crystal  case  method  volume per atom [Å^3/atom]
Ti₂ZnN MAX phase  +2% (0001) biaxial strain  r2SCAN+rVV10  13